Crystal; Space group; Case; Method; Remark; Formation energy [eV/atom]
As3SeS2Cl3; P1, #1; P1 order with 53% unlike pairs; PET-OMat-S (machine-learned potential); doubtful: it includes the strain energy of another functional's geometry; -0.43